Formula  Theory  Remark  Molar reaction enthalpy Δ_rH at T = 298 K [kJ/mol]
gas-phase ligand-exchange reaction Sn(CH3)4 + AlCl3 → Sn(CH3)3Cl + Al(CH3)Cl2  r²SCAN-D4//ωB97X-D3(BJ)  not checked against measurements  6.6